Relaxed structures from a DFT study of interstitial Si in MgZn3Se4 (P-43m)

They can include metastable forms and reference structures, such as a clean host or a free molecule. Learned potentials proposed many of the starting structures, and made any amorphous part.

A periodic cell (Mg12Se48SiZn36, charge +1, atomic moments summing to 0.5 μB), relaxed in r2SCAN:
97
Lattice="5.7376 11.4751 5.7376 5.7376 5.7376 -11.4751 -5.7376 11.4751 -5.7376" pbc="T T T"
Zn 0.007 14.361 -14.323
Se 1.505 15.771 -12.951
Se 4.251 24.395 -12.926
Zn 3 19.979 -12.607
Zn 2.873 14.339 -11.462
Mg 0.071 17.254 -11.453
Mg 5.692 22.901 -11.459
Zn 2.886 8.583 -11.449
Mg 0.003 11.489 -11.431
Mg 5.581 17.386 -11.412
Si 3.566 19.42 -10.36
Se 4.255 10.032 -10.041
Se 1.48 12.961 -9.983
Se 4.248 15.75 -9.979
Se -1.411 15.817 -9.964
Se 7.22 18.718 -9.98
Se 7.161 24.382 -10
Se 1.405 18.697 -9.703
Se 4.269 21.584 -9.691
Zn 5.663 8.574 -8.71
Zn 2.908 5.738 -8.569
Zn 0.012 8.591 -8.595
Zn -2.879 11.466 -8.584
Zn 2.87 11.472 -8.604
Zn -0.004 14.334 -8.59
Zn 5.759 14.368 -8.601
Zn 8.605 17.219 -8.579
Zn 2.904 17.092 -8.43
Zn 5.879 20.063 -8.435
Zn 2.758 23.094 -8.397
Se 7.126 10.099 -7.401
Se 4.312 7.226 -7.176
Se 1.494 9.991 -7.208
Se -1.466 12.932 -7.196
Se 4.34 12.909 -7.233
Se 7.21 15.751 -7.183
Se 1.457 15.674 -7.121
Se 4.293 18.679 -7.118
Se 1.444 21.525 -7.077
Se 7.275 21.534 -7.127
Se 4.289 24.487 -7.12
Mg 0.003 11.447 -5.754
Zn -2.868 14.347 -5.771
Zn 2.981 14.302 -5.763
Mg 0.003 17.253 -5.763
Zn 2.895 2.943 -5.663
Mg 0.02 5.757 -5.714
Zn 2.882 8.616 -5.71
Mg 5.766 11.47 -5.684
Zn 8.617 14.359 -5.723
Mg 5.775 17.198 -5.673
Zn 2.877 20.087 -5.663
Se -1.463 9.865 -4.406
Se 1.578 12.896 -4.373
Se -4.301 12.932 -4.339
Se 4.284 15.728 -4.25
Se 10.017 15.742 -4.257
Se -1.471 15.781 -4.325
Se 1.458 18.667 -4.252
Se 1.477 7.239 -4.245
Se 4.266 10.036 -4.23
Se 7.212 12.962 -4.237
Se 7.242 18.673 -4.232
Se 4.283 21.488 -4.233
Zn -2.933 11.296 -3.13
Zn 0.168 14.405 -3.12
Zn -2.844 5.764 -2.868
Zn 2.877 5.785 -2.851
Zn 2.854 17.178 -2.87
Zn -0.02 20.063 -2.867
Zn 0.009 2.9 -2.846
Zn 0.013 8.649 -2.845
Zn 2.847 11.489 -2.807
Zn 5.756 14.367 -2.831
Zn 5.629 8.739 -2.693
Se -1.227 12.694 -2.048
Se 1.48 4.301 -1.467
Se -1.463 7.241 -1.47
Se 1.427 15.715 -1.472
Se 4.278 18.622 -1.507
Se 1.455 21.448 -1.478
Se 4.212 7.256 -1.4
Se 1.383 10.102 -1.408
Se 4.275 12.964 -1.446
Se 7.232 15.761 -1.433
Zn 2.828 19.965 -0.072
Mg -0.003 5.76 -0.019
Zn 2.813 8.716 0.005
Zn 2.885 14.368 0.013
Mg 5.712 11.539 0.096
Se 1.443 7.271 1.419
Se 4.254 10.02 1.505
Se 7.233 12.988 1.511
Se 4.277 15.766 1.479
Zn 2.885 5.843 2.749
Se 4.269 12.959 4.264
Mg 5.711 11.446 5.692

A periodic cell (Mg6Se24SiZn18, charge +1, atomic moments summing to 0.6 μB), relaxed in r2SCAN with forces of up to 0.14 eV/Å left:
49
Lattice="-5.7376 -5.7376 5.7376 -5.7376 5.7376 5.7376 -5.7376 0 -11.4751" pbc="T T T"
Se -7.367 1.121 -7.033
Mg -11.42 0.168 -5.769
Zn -8.547 2.973 -5.773
Zn -8.637 -2.754 -5.715
Mg -5.684 -0.119 -5.598
Se -9.897 -4.436 -4.365
Se -9.979 1.595 -4.277
Se -7.252 -1.473 -4.177
Zn -8.547 0.169 -2.908
Zn -11.477 2.942 -2.869
Zn -11.41 -3.686 -2.78
Zn -5.754 -2.848 -2.806
Zn -2.891 0.032 -2.848
Si -12.361 -1.63 -2.072
Se -4.301 -1.412 -1.461
Se -9.931 -1.301 -1.486
Se -12.979 1.603 -1.46
Se -7.238 -4.242 -1.446
Se -7.181 1.545 -1.435
Se -9.99 4.281 -1.45
Zn -8.622 -2.859 0.023
Mg -5.751 0.041 0.018
Mg -11.499 0.12 0.041
Zn -8.61 2.897 0.037
Se -10.013 -4.239 1.478
Se -12.873 -1.464 1.498
Se -1.497 -1.462 1.45
Se -7.272 -1.403 1.454
Se -10.024 1.535 1.512
Se -4.271 1.489 1.504
Se -7.23 4.321 1.484
Zn -3.002 -0.141 2.833
Zn -5.784 2.896 2.843
Zn -11.425 -2.843 2.912
Zn -5.867 -2.813 2.867
Zn -14.264 -0.065 2.919
Zn -8.637 0.044 2.883
Se -7.246 -4.233 4.302
Se -4.392 -1.488 4.304
Se -10.003 -1.417 4.303
Se -7.238 1.528 4.256
Zn -8.641 2.92 5.706
Mg -5.782 5.689 5.673
Zn -8.659 -2.859 5.752
Mg -11.504 0.032 5.753
Se -7.294 -1.206 7.123
Se -10.116 1.605 7.18
Zn -8.757 0.228 8.608
Se -10.01 -1.447 9.938

A periodic cell (Mg6Se24SiZn18, charge +2), relaxed in r2SCAN with forces of up to 0.10 eV/Å left:
49
Lattice="-5.7376 -5.7376 5.7376 -5.7376 5.7376 5.7376 -5.7376 0 -11.4751" pbc="T T T"
Zn -8.609 -0.048 -8.402
Se -7.158 1.479 -7.22
Se -10.035 -1.504 -7.121
Zn -8.471 -2.852 -5.795
Mg -5.698 -0.005 -5.768
Mg -11.454 0.018 -5.681
Zn -8.477 2.85 -5.671
Se -9.885 -4.329 -4.348
Se -7.137 -1.469 -4.28
Se -9.928 1.469 -4.28
Se -12.915 -1.466 -4.245
Se -13.109 3.997 -4
Zn -2.834 0.058 -3.049
Zn -11.434 -2.913 -2.923
Zn -8.553 -0.03 -2.888
Zn -14.23 0.072 -2.869
Zn -11.296 2.784 -2.771
Se -7.159 -4.235 -1.492
Se -9.964 -1.511 -1.546
Se -7.186 1.487 -1.514
Se -9.925 4.291 -1.467
Se -15.627 -1.404 -1.403
Se -4.14 -1.407 -1.422
Se -12.831 1.434 -1.431
Zn -8.568 -2.843 -0.044
Si -17.02 0.001 0.018
Mg -11.358 -0.049 -0.001
Mg -5.787 0.05 -0.024
Mg -2.47 -0.008 0.05
Zn -8.555 2.862 -0.015
Se -9.993 -4.235 1.392
Se -7.184 -1.436 1.427
Se -12.844 -1.47 1.47
Se -9.938 1.487 1.46
Se -4.17 1.459 1.455
Se -7.148 4.251 1.46
Zn -5.617 -2.75 2.74
Zn -8.556 0.02 2.846
Zn -11.452 2.826 2.803
Zn -11.417 -2.891 2.857
Zn -14.218 -0.054 2.882
Zn -5.737 2.965 2.958
Se -7.263 -4.068 4.084
Se -10.003 -1.41 4.216
Se -7.134 1.46 4.262
Zn -8.596 -2.679 5.688
Mg -11.485 -0.007 5.698
Zn -8.603 2.677 5.767
Se -10.03 1.386 7.227

A periodic cell (Mg12Se48SiZn36, charge +2), relaxed in r2SCAN:
97
Lattice="5.7376 11.4751 5.7376 5.7376 5.7376 -11.4751 -5.7376 11.4751 -5.7376" pbc="T T T"
Zn 2.865 11.536 -14.329
Zn 0.049 14.282 -14.244
Se 1.492 15.774 -12.959
Se 4.256 24.42 -12.919
Zn 2.935 8.769 -11.505
Zn -2.826 14.368 -11.484
Zn 2.912 14.388 -11.484
Mg 0.033 17.233 -11.473
Zn 2.861 20.079 -11.481
Mg 5.74 22.95 -11.461
Mg 0.043 11.476 -11.428
Se 4.326 10.067 -10.017
Se 1.513 12.992 -10.025
Se -1.442 15.776 -10.02
Se 4.287 15.795 -9.987
Se 1.477 18.701 -9.999
Se 7.184 18.72 -9.996
Se 4.25 21.498 -10.014
Zn 5.724 8.566 -8.681
Zn -2.749 11.595 -8.656
Zn 2.897 11.54 -8.622
Zn 5.702 14.337 -8.638
Zn 0.072 14.417 -8.635
Zn 2.872 17.249 -8.59
Zn 0.004 20.087 -8.593
Zn 5.702 20.117 -8.606
Zn 2.849 22.929 -8.573
Zn -0.021 8.678 -8.549
Zn 2.746 5.681 -8.331
Se 7.197 9.948 -7.273
Se 4.288 7.196 -7.227
Se 1.529 10.016 -7.244
Se -1.365 12.99 -7.233
Se 4.286 12.984 -7.186
Se 1.489 15.797 -7.183
Se 4.254 18.729 -7.19
Se 1.456 21.475 -7.179
Se 7.209 21.505 -7.22
Se 7.293 15.8 -7.132
Se 4.277 24.356 -7.147
Zn -2.745 14.443 -5.855
Mg 5.67 11.362 -5.797
Mg 0.07 11.493 -5.76
Mg -0.085 5.82 -5.67
Zn -2.839 8.64 -5.693
Zn 2.881 8.594 -5.746
Si -5.587 11.506 -5.75
Zn 2.874 14.391 -5.717
Mg 5.659 17.248 -5.727
Mg 0.021 17.265 -5.705
Zn 2.834 20.094 -5.713
Zn 8.492 14.073 -5.642
Mg 9.028 17.075 -5.574
Se -4.202 12.947 -4.458
Se 1.478 7.229 -4.274
Se -1.409 10.029 -4.293
Se 4.239 9.971 -4.258
Se 1.492 12.965 -4.273
Se -1.447 15.77 -4.267
Se 7.309 18.663 -4.308
Se 4.286 21.478 -4.265
Se 7.042 12.787 -4.223
Se 4.269 15.771 -4.235
Se 1.443 18.751 -4.188
Se 9.593 15.352 -3.851
Zn 0.148 3.064 -3.023
Zn 2.922 5.797 -2.894
Zn 0.043 8.63 -2.859
Zn -2.82 11.436 -2.894
Zn 2.863 11.475 -2.877
Zn 0.007 14.339 -2.882
Zn 2.836 17.221 -2.858
Zn 5.692 14.322 -2.84
Zn -0.048 20.142 -2.808
Se 1.514 4.349 -1.484
Se -1.451 7.248 -1.48
Se 1.474 10.032 -1.452
Se -1.491 12.952 -1.503
Se 1.451 15.753 -1.467
Se 4.24 18.731 -1.481
Se 1.518 21.662 -1.453
Se 4.283 7.233 -1.445
Se 4.231 12.936 -1.445
Se 7.046 15.716 -1.318
Mg 0.045 5.817 -0.012
Zn 2.885 8.643 -0.003
Mg -0.005 11.504 -0.015
Mg 5.756 11.511 -0.007
Zn 2.851 14.358 -0.013
Se 1.498 7.262 1.496
Se 4.292 10.042 1.474
Se 7.243 12.97 1.454
Se 4.21 15.784 1.475
Se 1.465 18.719 1.456
Zn 2.899 11.537 2.762
Zn 2.864 5.731 2.862
Se 4.425 13.055 4.188

A periodic cell (Mg6Se24SiZn18, charge +4), relaxed in HSE06 with forces of up to 0.15 eV/Å left:
49
Lattice="-5.7376 -5.7376 5.7376 -5.7376 5.7376 5.7376 -5.7376 0 -11.4751" pbc="T T T"
Zn -8.572 0.159 -8.425
Se -9.908 -1.448 -7.221
Se -7.147 1.553 -7.137
Zn -8.498 -2.856 -5.806
Mg -11.405 -0.024 -5.724
Mg -5.721 0.01 -5.694
Zn -8.504 2.892 -5.591
Se -10.006 -4.38 -4.386
Se -12.682 4.429 -4.407
Se -7.196 -1.485 -4.286
Se -9.943 1.438 -4.303
Se -12.869 -1.426 -4.197
Zn -2.906 -0.165 -3.11
Zn -8.575 -0.038 -2.875
Zn -14.224 0.112 -2.868
Zn -11.443 -2.874 -2.848
Zn -5.691 2.835 -2.843
Zn -11.187 2.733 -2.72
Se -9.947 -1.524 -1.503
Se -4.28 -1.46 -1.456
Se -12.834 1.491 -1.466
Se -7.21 1.472 -1.51
Se -9.966 4.326 -1.421
Se -15.738 -1.307 -1.337
Zn -8.591 -2.929 -0.036
Si -17.043 0.038 0.007
Mg -11.361 -0.027 -0.028
Mg -5.968 -0.014 0.023
Mg -2.892 0.055 -0.035
Zn -8.574 2.853 -0.031
Se -7.094 4.264 1.381
Se -9.961 -4.275 1.491
Se -7.226 -1.567 1.507
Se -12.811 -1.447 1.476
Se -9.927 1.46 1.457
Se -4.29 1.494 1.492
Zn -5.485 -2.715 2.688
Zn -11.567 2.714 2.712
Zn -14.238 -0.112 2.89
Zn -8.582 -0.026 2.851
Zn -5.832 3.012 2.986
Se -12.926 1.44 4.243
Se -7.097 1.396 4.229
Se -9.935 -1.499 4.263
Se -6.902 -4.367 4.386
Zn -8.551 2.72 5.575
Mg -11.392 0.03 5.664
Zn -8.613 -2.645 5.882
Se -9.892 1.473 7.154

A periodic cell (Mg6Se24SiZn18, charge +3, net moment 1 μB), relaxed in HSE06:
49
Lattice="-5.7376 -5.7376 5.7376 -5.7376 5.7376 5.7376 -5.7376 0 -11.4751" pbc="T T T"
Zn -8.54 0.047 -8.569
Se -9.948 -1.411 -7.19
Se -7.224 1.545 -7.174
Zn -8.499 -2.762 -5.746
Mg -11.419 0.038 -5.698
Mg -5.768 0.051 -5.732
Zn -8.601 2.886 -5.64
Si -11.212 -5.547 -5.519
Se -12.8 4.382 -4.393
Se -12.927 -1.406 -4.242
Se -7.151 -1.424 -4.212
Se -9.978 1.477 -4.234
Se -9.94 -4.097 -4.14
Zn -3.087 0.085 -3.086
Zn -14.294 0.034 -2.814
Zn -8.563 0.039 -2.827
Zn -11.362 2.881 -2.832
Zn -11.518 -2.72 -2.738
Se -12.914 1.532 -1.474
Se -7.157 -4.239 -1.426
Se -4.184 -1.455 -1.443
Se -9.968 -1.394 -1.419
Se -7.168 1.507 -1.426
Se -9.995 4.33 -1.414
Zn -8.546 -2.8 -0.007
Mg -5.774 -0.033 0
Mg -11.456 0.06 0.016
Zn -8.63 2.851 0.002
Se -10.073 -4.118 1.412
Se -4.154 1.363 1.359
Se -12.938 -1.395 1.469
Se -9.971 1.476 1.496
Se -7.177 4.286 1.53
Se -7.159 -1.482 1.553
Zn -5.562 2.688 2.689
Zn -11.508 -2.781 2.92
Zn -5.668 -2.827 2.941
Zn -8.598 0.008 2.869
Zn -11.452 2.841 2.853
Zn -14.28 -0.002 2.951
Mg -7.173 4.286 4.243
Se -9.933 -1.474 4.302
Se -7.153 1.545 4.292
Se -4.383 4.307 4.319
Se -7.035 -4.416 4.438
Mg -11.444 -0.013 5.72
Zn -8.54 -2.828 5.783
Zn -8.727 2.713 5.878
Se -10.059 1.408 7.308

A periodic cell (Mg6Se24SiZn18, charge +2), relaxed in HSE06:
49
Lattice="-5.7376 -5.7376 5.7376 -5.7376 5.7376 5.7376 -5.7376 0 -11.4751" pbc="T T T"
Se -7.204 1.404 -7.213
Zn -8.747 -2.796 -6.13
Zn -8.636 2.804 -5.792
Mg -5.777 -0.048 -5.725
Se -10.014 1.417 -4.303
Se -4.279 1.396 -4.297
Se -12.895 4.291 -4.292
Se -9.936 -4.242 -4.227
Se -7.292 -1.587 -4.214
Zn -11.515 2.795 -2.953
Zn -2.775 0.033 -2.902
Zn -5.717 2.798 -2.882
Zn -11.546 -2.83 -2.809
Zn -8.716 0.008 -2.793
Se -7.288 -4.242 -1.578
Se -13.008 1.423 -1.569
Se -7.21 1.422 -1.497
Se -10.114 -1.432 -1.418
Se -4.144 -1.346 -1.377
Se -10.141 4.085 -1.355
Zn -8.729 -2.831 0.01
Mg -5.763 0.017 0.022
Zn -8.532 2.809 0.023
Mg -11.578 0.049 0.052
Se -7.23 -1.51 1.398
Se -4.275 1.489 1.424
Se -7.178 4.292 1.407
Se -12.98 -1.564 1.469
Se -9.958 1.433 1.486
Si -13.195 1.686 1.708
Zn -5.765 -2.916 2.764
Zn -2.86 0.034 2.771
Zn -5.736 2.871 2.827
Zn -8.555 -0.064 2.878
Zn -14.498 -0.397 2.958
Zn -11.104 2.967 2.968
Se -4.391 -1.366 4.109
Se -10.001 -1.514 4.211
Se -7.202 1.474 4.223
Se -4.258 4.237 4.237
Se -7.146 -4.262 4.262
Mg -11.44 -0.038 5.643
Zn -8.605 -2.894 5.691
Mg -5.794 0.009 5.721
Zn -8.534 2.85 5.743
Se -10.018 1.454 7.113
Se -7.203 -1.511 7.166
Zn -8.669 -0.069 8.501
Mg -11.431 -0.034 11.415

A periodic cell (Mg6Se24SiZn18, charge +1, net moment 1 μB), relaxed in HSE06:
49
Lattice="-5.7376 -5.7376 5.7376 -5.7376 5.7376 5.7376 -5.7376 0 -11.4751" pbc="T T T"
Se -7.167 1.418 -7.333
Zn -8.589 -2.652 -5.878
Zn -8.687 2.669 -5.908
Mg -5.698 0.098 -5.764
Mg -11.389 -5.671 -5.683
Se -10.066 -3.904 -4.251
Se -7.183 -1.357 -4.292
Se -10.044 1.434 -4.283
Se -12.877 4.281 -4.312
Zn -8.523 4.633 -2.953
Zn -5.591 -2.633 -2.88
Zn -11.572 2.763 -2.899
Zn -8.633 0.025 -2.843
Zn -2.697 0.023 -2.843
Zn -5.572 2.65 -2.793
Zn -11.587 -2.614 -2.741
Se -13.055 1.471 -1.471
Se -7.223 -3.901 -1.417
Se -15.747 -1.441 -1.445
Se -4.17 -1.329 -1.427
Se -10.13 -1.247 -1.354
Se -7.201 1.437 -1.426
Se -10.121 4.061 -1.349
Mg -5.725 0.017 0.042
Zn -8.752 -2.63 0.097
Zn -8.567 2.78 0.11
Mg -11.7 0.138 0.211
Se -12.712 -2.001 1.239
Se -9.859 -4.336 1.449
Se -4.263 1.519 1.439
Se -7.147 4.298 1.418
Se -7.206 -1.395 1.514
Se -10.031 1.487 1.562
Si -13.651 1.156 2.173
Zn -2.848 0.012 2.733
Zn -5.73 -2.836 2.847
Zn -8.599 0.032 2.926
Zn -5.715 2.902 2.855
Se -4.294 -1.342 4.169
Se -7.121 -4.217 4.323
Se -10.036 -1.452 4.257
Se -7.189 1.517 4.259
Mg -11.52 0.068 5.643
Zn -8.607 -2.829 5.724
Mg -5.772 0.018 5.705
Zn -8.575 2.899 5.718
Se -10.06 1.518 7.127
Se -7.267 -1.375 7.185
Zn -8.709 0.045 8.558

A periodic cell (Mg6Se24SiZn18), relaxed in HSE06 with forces of up to 0.13 eV/Å left:
49
Lattice="-5.7376 -5.7376 5.7376 -5.7376 5.7376 5.7376 -5.7376 0 -11.4751" pbc="T T T"
Se -7.138 1.419 -7.353
Zn -8.547 -2.632 -5.88
Zn -8.635 2.664 -5.882
Mg -5.672 0.071 -5.785
Mg -11.333 -5.626 -5.666
Se -10.054 -3.81 -4.318
Se -7.181 -1.309 -4.291
Se -10.045 1.4 -4.307
Se -12.839 4.287 -4.334
Zn -5.593 -2.615 -2.915
Zn -2.661 0.036 -2.871
Zn -11.592 2.701 -2.93
Zn -11.549 -2.602 -2.75
Zn -8.662 0.008 -2.812
Zn -5.601 2.64 -2.846
Zn -8.704 4.729 -2.775
Se -4.128 -1.312 -1.459
Se -13.094 1.455 -1.508
Se -7.17 -3.817 -1.44
Se -15.74 -1.456 -1.434
Se -7.174 1.399 -1.417
Se -10.187 -1.192 -1.298
Se -10.238 3.862 -1.227
Mg -5.696 -0.014 0.038
Zn -8.748 -2.619 0.054
Zn -8.53 2.717 0.138
Mg -11.838 0.214 0.346
Se -12.797 -1.982 1.323
Se -9.834 -4.338 1.427
Se -4.25 1.526 1.42
Se -7.114 4.298 1.391
Se -7.21 -1.391 1.514
Se -9.997 1.471 1.6
Si -13.708 1.023 2.216
Zn -2.812 0.026 2.702
Zn -5.709 -2.822 2.828
Zn -5.7 2.908 2.852
Zn -8.598 0.015 2.953
Se -4.258 -1.328 4.127
Se -7.091 -4.207 4.308
Se -10.058 -1.473 4.251
Se -7.169 1.514 4.261
Mg -11.549 0.11 5.584
Zn -8.601 -2.822 5.702
Mg -5.753 -0.015 5.683
Zn -8.557 2.915 5.702
Se -10.057 1.521 7.095
Se -7.271 -1.375 7.176
Zn -8.736 0.033 8.542

A periodic cell (Mg6Se24SiZn18, charge -1, net moment 1 μB), relaxed in HSE06:
49
Lattice="-5.7376 -5.7376 5.7376 -5.7376 5.7376 5.7376 -5.7376 0 -11.4751" pbc="T T T"
Se -7.238 1.466 -7.156
Zn -8.74 -2.518 -5.95
Mg -5.756 0.018 -5.695
Zn -8.621 2.874 -5.674
Si -10.379 -3.465 -4.593
Se -7.225 -1.409 -4.236
Se -10.031 1.461 -4.243
Zn -5.799 -2.864 -2.859
Zn -11.483 2.886 -2.888
Zn -2.789 -0.055 -2.841
Zn -8.669 -0.026 -2.801
Zn -11.564 -2.781 -2.729
Zn -5.563 2.63 -2.727
Se -4.278 -1.475 -1.474
Se -13.014 1.621 -1.489
Se -7.234 -4.268 -1.396
Se -7.218 1.393 -1.377
Se -10.138 -1.321 -1.305
Se -10.056 4.143 -1.293
Zn -8.699 -2.82 0
Mg -5.724 -0.057 0.031
Mg -17.143 -0.006 -0.044
Mg -11.795 0.069 0.131
Zn -8.639 2.749 0.117
Se -14.906 0.343 1.149
Se -4.241 1.53 1.316
Se -9.909 -4.375 1.476
Se -7.27 -1.446 1.459
Se -10.117 1.411 1.526
Se -7.181 4.219 1.458
Se -12.721 -1.791 1.6
Zn -2.788 0.155 2.694
Zn -5.767 -2.804 2.85
Zn -5.7 2.807 2.819
Zn -8.653 -0.001 2.889
Zn -14.087 -0.426 3.215
Se -4.339 -1.168 3.983
Se -4.271 4.2 4.197
Se -7.171 -4.255 4.26
Se -10.007 -1.468 4.31
Se -7.219 1.474 4.251
Zn -8.503 -2.77 5.738
Mg -5.74 0.016 5.728
Zn -8.592 2.886 5.727
Mg -11.473 0.012 5.772
Se -7.166 4.307 7.144
Se -7.268 -1.302 7.245
Se -10.051 1.538 7.192
Zn -8.677 0.107 8.641

A periodic cell (Mg6Se24SiZn18, charge -2), relaxed in HSE06 with forces of up to 0.15 eV/Å left:
49
Lattice="-5.7376 -5.7376 5.7376 -5.7376 5.7376 5.7376 -5.7376 0 -11.4751" pbc="T T T"
Se -7.259 -1.133 -9.869
Se -7.442 1.713 -7.159
Zn -9.049 3.197 -5.798
Zn -8.69 -2.813 -5.662
Mg -6.142 0.185 -5.587
Se -9.437 0.36 -4.581
Si -10.779 2.247 -4.507
Se -10.101 -4.221 -4.227
Se -4.42 1.474 -4.218
Se -7.077 -1.678 -4.146
Zn -11.611 -2.836 -2.873
Zn -5.88 2.91 -2.876
Zn -2.999 -0.011 -2.839
Zn -8.492 -0.352 -2.553
Zn -11.505 3.174 -2.54
Se -7.197 -4.271 -1.434
Se -4.131 -1.526 -1.365
Se -13.039 1.542 -1.409
Se -7.301 1.495 -1.418
Se -10.152 -1.573 -1.292
Se -10.104 4.584 -1.167
Mg -5.699 -0.019 -0.121
Mg -11.633 0.024 0.031
Zn -8.699 2.955 0.024
Zn -8.677 -2.988 0.053
Se -7.179 -1.527 1.328
Se -4.348 1.57 1.342
Se -10.036 1.42 1.403
Se -7.262 4.404 1.387
Se -13.107 -1.414 1.498
Zn -5.636 -2.915 2.687
Zn -8.619 -0.093 2.688
Zn -5.793 2.975 2.73
Zn -14.438 0.057 2.943
Zn -3.043 0.192 2.914
Zn -11.271 2.826 3.003
Se -7.21 1.404 3.948
Se -7.205 -4.214 4.136
Se -4.317 -1.521 4.159
Se -10.055 -1.442 4.19
Zn -8.603 -2.839 5.629
Mg -5.817 -0.008 5.559
Mg -5.806 -5.66 5.71
Mg -11.394 0.055 5.725
Zn -7.415 2.355 6.277
Se -9.819 1.636 6.921
Se -7.253 -1.419 7.121
Zn -8.6 0.189 8.441
Se -10.146 -1.154 9.718

A periodic cell (Mg6Se24SiZn18, charge +4), relaxed in DD-RSH-CAM with forces of up to 0.15 eV/Å left:
49
Lattice="-5.7376 -5.7376 5.7376 -5.7376 5.7376 5.7376 -5.7376 0 -11.4751" pbc="T T T"
Zn -8.569 0.154 -8.417
Se -9.922 -1.451 -7.212
Se -7.137 1.548 -7.131
Zn -8.496 -2.856 -5.803
Mg -11.405 -0.025 -5.724
Mg -5.723 0.01 -5.693
Zn -8.505 2.894 -5.593
Se -10.01 -4.39 -4.394
Se -12.689 4.436 -4.418
Se -7.186 -1.479 -4.287
Se -9.955 1.438 -4.311
Se -12.857 -1.421 -4.201
Zn -2.901 -0.161 -3.118
Zn -8.577 -0.033 -2.879
Zn -14.225 0.11 -2.865
Zn -11.436 -2.876 -2.849
Zn -5.694 2.839 -2.844
Zn -11.203 2.743 -2.731
Se -9.95 -1.515 -1.498
Se -12.829 1.482 -1.457
Se -7.206 1.468 -1.505
Se -4.275 -1.45 -1.444
Se -9.978 4.335 -1.42
Se -15.747 -1.297 -1.325
Zn -8.593 -2.929 -0.036
Si -17.047 0.04 0.007
Mg -11.358 -0.026 -0.028
Mg -5.968 -0.014 0.022
Mg -2.895 0.051 -0.034
Zn -8.574 2.859 -0.032
Se -9.931 1.457 1.449
Se -7.077 4.264 1.376
Se -9.973 -4.277 1.483
Se -7.223 -1.562 1.502
Se -12.806 -1.437 1.468
Se -4.284 1.477 1.478
Zn -5.501 -2.73 2.699
Zn -11.553 2.725 2.722
Zn -14.237 -0.106 2.893
Zn -8.582 -0.023 2.851
Zn -5.812 3.002 2.979
Se -12.914 1.441 4.25
Se -7.082 1.387 4.228
Se -9.944 -1.49 4.265
Se -6.916 -4.381 4.392
Zn -8.547 2.707 5.579
Mg -11.393 0.031 5.663
Zn -8.61 -2.64 5.878
Se -9.904 1.461 7.155

A periodic cell (Mg6Se24SiZn18, charge +3, net moment 1 μB), relaxed in DD-RSH-CAM with forces of up to 0.13 eV/Å left:
49
Lattice="-5.7376 -5.7376 5.7376 -5.7376 5.7376 5.7376 -5.7376 0 -11.4751" pbc="T T T"
Zn -8.535 0.037 -8.573
Se -9.961 -1.405 -7.182
Se -7.222 1.536 -7.173
Zn -8.497 -2.759 -5.747
Mg -11.426 0.048 -5.705
Mg -5.771 0.051 -5.734
Zn -8.607 2.889 -5.648
Si -11.207 -5.548 -5.517
Se -12.792 4.386 -4.417
Se -12.92 -1.399 -4.257
Se -7.141 -1.419 -4.213
Se -9.988 1.473 -4.243
Se -9.95 -4.097 -4.145
Zn -3.092 0.105 -3.091
Zn -14.297 0.024 -2.809
Zn -8.563 0.045 -2.828
Zn -11.37 2.885 -2.836
Zn -11.523 -2.714 -2.735
Se -12.911 1.523 -1.469
Se -7.146 -4.246 -1.418
Se -4.158 -1.452 -1.438
Se -9.972 -1.385 -1.413
Se -7.159 1.5 -1.414
Se -10.002 4.335 -1.409
Zn -8.543 -2.797 -0.009
Mg -5.765 -0.044 -0.009
Mg -11.454 0.062 0.017
Zn -8.623 2.857 0.01
Se -4.144 1.339 1.336
Se -10.092 -4.11 1.395
Se -7.151 -1.472 1.548
Se -12.938 -1.387 1.458
Se -9.974 1.472 1.493
Se -7.172 4.289 1.554
Zn -5.546 2.675 2.674
Zn -11.512 -2.775 2.92
Zn -5.677 -2.832 2.948
Zn -8.591 0.019 2.876
Zn -11.441 2.846 2.862
Zn -14.28 0.002 2.951
Mg -7.169 4.282 4.246
Se -9.938 -1.464 4.309
Se -7.149 1.569 4.296
Se -4.406 4.307 4.322
Se -7.026 -4.444 4.446
Mg -11.452 -0.024 5.728
Zn -8.534 -2.834 5.774
Zn -8.737 2.702 5.898
Se -10.081 1.385 7.318

A periodic cell (Mg6Se24SiZn18, charge +2), relaxed in DD-RSH-CAM:
49
Lattice="-5.7376 -5.7376 5.7376 -5.7376 5.7376 5.7376 -5.7376 0 -11.4751" pbc="T T T"
Se -7.192 1.394 -7.205
Zn -8.759 -2.784 -6.132
Zn -8.633 2.804 -5.792
Mg -5.783 -0.055 -5.717
Se -10.016 1.406 -4.311
Se -4.285 1.384 -4.305
Se -12.88 4.301 -4.292
Se -9.924 -4.25 -4.234
Se -7.286 -1.601 -4.219
Zn -2.77 0.038 -2.898
Zn -11.516 2.787 -2.95
Zn -5.717 2.798 -2.886
Zn -11.538 -2.838 -2.813
Zn -8.712 0 -2.797
Se -7.28 -4.252 -1.591
Se -13.011 1.417 -1.556
Se -7.203 1.413 -1.496
Se -10.122 -1.427 -1.411
Se -4.144 -1.329 -1.361
Se -10.157 4.079 -1.336
Zn -8.728 -2.841 0
Mg -11.576 0.045 0.048
Mg -5.764 0.021 0.025
Zn -8.533 2.802 0.027
Se -7.228 -1.507 1.383
Se -4.284 1.49 1.418
Se -7.174 4.304 1.396
Se -12.979 -1.55 1.468
Se -9.974 1.428 1.486
Si -13.189 1.677 1.701
Zn -5.766 -2.913 2.761
Zn -2.859 0.04 2.768
Zn -5.738 2.878 2.828
Zn -8.555 -0.065 2.874
Zn -14.512 -0.401 2.973
Zn -11.101 2.979 2.982
Se -4.404 -1.349 4.108
Se -10.009 -1.507 4.214
Se -7.199 1.472 4.227
Se -4.262 4.245 4.246
Se -7.131 -4.265 4.274
Mg -11.442 -0.035 5.636
Zn -8.606 -2.891 5.69
Mg -5.797 0.012 5.719
Zn -8.529 2.856 5.748
Se -10.025 1.449 7.102
Se -7.191 -1.506 7.159
Zn -8.67 -0.07 8.498
Mg -11.424 -0.03 11.42
